DFT results

r²SCAN+rVV10 predicts that nickel iron selenide (Ni<sub>2</sub>FeSe<sub>3</sub>) in Pmmn, No. 59 has a net magnetization of 0.0 μ_B/atom.
r²SCAN gives Mg2Cr5C3 in P21/m a ΔE<sub>f</sub> of 0.1 eV/atom.
HSE06 gives calcium lanthanum copper oxide (CaLaCu<sub>2</sub>O<sub>4</sub>) in Pmma, No. 51 a net magnetization of 0.0 μ_B/atom.
r²SCAN gives strontium nickel silicide (SrNi<sub>4</sub>Si) in Pnma, No. 62 a V/N of 15 Å3/atom.
r²SCAN+rVV10 gives cobalt silver antimonide (Co<sub>3</sub>Ag<sub>3</sub>Sb<sub>4</sub>) in I-43d, No. 220 a largest local moment of 0.90 Bohr magnetons, a saturation magnetic polarisation J<sub>s</sub> of 0.17 T, a Fermi-level spin polarization magnitude of 24 % and a ferromagnetic stabilization energy relative to the lowest competing magnetic order of 9 meV per magnetic atom.
r²SCAN gives the Y-Fe-Be compound YFeBe in Pnma, No. 62 a V/N of 17 Å3/atom.
r²SCAN+U predicts that aluminum molybdenum oxide (Al<sub>3</sub>MoO<sub>6</sub>) in R3, No. 146 has a V/N of 9 Å3/atom.
r²SCAN+rVV10 gives AgSbTeSe in P3m1, No. 156 a ΔE<sub>f</sub> of -0.1 eV/atom.
r²SCAN+rVV10 gives XeBr<sub>2</sub> in Cmmm, No. 65 a V/N of 44 Å3/atom.
r²SCAN predicts that strontium cobalt nitride (Sr<sub>4</sub>CoN<sub>3</sub>) in P4<sub>2</sub>/mmc, No. 131 has a volumetric mass density of 4.29 g/cm³, an energy above the convex hull of competing phases of 37 meV atom⁻¹, a cohesive energy per atom of 3.93 eV/atom and a density of states at the Fermi level of 0.27 per eV per atom.
r²SCAN predicts that barium ruthenium oxide (BaRuO<sub>4</sub>) in P2<sub>1</sub>/c, No. 14 has a modulus of rigidity of 18 GPa and an elastic modulus (E) of 49 GPa.
the learned potential PET-MAD, at its own relaxed structure and not DFT's predicts that AlScSiO<sub>5</sub> in C2/c, No. 15 has a MLIP-relaxed volume of 10.88 Å3/atom, a formation energy from a machine learning potential at its own optimized geometries of -3.347 eV/atom and an energy relative to competing phases from a machine-learning potential at its own optimized geometries of 58 meV atom⁻¹.
r²SCAN gives the Cr-Ru compound CrRu<sub>3</sub> in P6<sub>3</sub>/mmc, No. 194 (NM calculation) a ΔE<sub>f</sub> of 0.1 eV/atom.
AFQMC on cohesion (with the RPA's size correction) predicts that ordered Zr<sub>0.5</sub>Ti<sub>0.5</sub>O<sub>2</sub> in C2/c, No. 15 has an AFQMC atomization energy per atom of 7.16 eV/atom and a proportion of the cohesion energy arising from correlation effects of 37 %.
r²SCAN gives In<sub>2</sub>BaGe<sub>2</sub>As<sub>2</sub> in R-3m, No. 166 a ΔE<sub>f</sub> of -0.5 eV/atom.
r²SCAN gives ZrSi2O6 in C2/c a V/N of 13 Å3/atom.